Calculated properties

Within a collision-limit estimate on ωB97M(2)//PBE0-D3(BJ), the gas-phase reaction SeCl(OtBu) → SeCl + OtBu (remark: not checked against measurements) is found to have a log10 of the upper limit to the high-pressure-limit rate constant (s⁻¹) at 200 °C of -8.5, a log10 of the upper limit to the high-pressure-limit rate constant (s⁻¹) at 300 °C of -3.8 and a log10 of the upper limit to the high-pressure-limit rate constant (s⁻¹) at 400 °C of -0.5.
Within HSE06-D3(BJ)//r2SCAN+rVV10 with a ωB97M-V cluster correction, the etch step (*O)2(*SiH)SiH + HCl(g) → (*O)(*SiH)SiHCl + *OH (HCl breaking the Si-O back bond; O inserted in two of its back bonds) on Si(100)-(2×1), with one H on each dimer atom (1.18 nm² cell) (remark: not checked against measurements) is found to have an adsorption energy E_ads before reaction (negative = exothermic) of -0.28 eV and an E(product) − E(separated reactants) of -0.09 eV.
V_O-V_O in ordered Hf0.5Zr0.5O2 (Pc) (polar orthorhombic phase, Hf and Zr in alternate (001) planes, charge +1, spin 1/2, on the O site with 1 Hf and 2 Zr at a mean 2.11 Å and the O site with 2 Hf and 2 Zr at a mean 2.19 Å, about C1 symmetry, nucleus: Zr with 6 O at 2.10 to 2.21 Å, with the most spin) was studied in HSE06, where its ⁹¹Zr nuclear quadrupole coupling constant (NQCC) equals -56.9 MHz, its asymmetry parameter η equals 0.30, its net unpaired spin inside the atomic Voronoi polyhedron equals 0.261 electrons, its s-orbital spin population in the atom's PAW sphere equals 0.024 electrons, its p-projected spin magnetization within the atom's PAW sphere equals 0.008 electrons and its d contribution to the site's PAW-sphere spin magnetisation equals 0.075 electrons.
the gas-phase reaction Al(CH3)3 + SiCl(OSiH3)3 → Al(CH3)2Cl + Si(CH3)(OSiH3)3 (second reactant: a molecular model of a chloride; surface modeled: silica) was studied in ωB97X-D3(BJ), where its newly formed Al–Cl bond distance in product 1 equals 2.11 Å, its Mayer bond order (MBO) of the newly formed Al–Cl bond in the first product equals 1.14, its q_Al (Hirshfeld, product 1) equals 0.58 e, its r_Si–C (new bond in product 2) equals 1.84 Å, its Si–C Mayer bond order in the second product (new bond) equals 1.22 and its partial atomic charge (Hirshfeld) of the reaction-center Si in product 2 equals 0.57 e.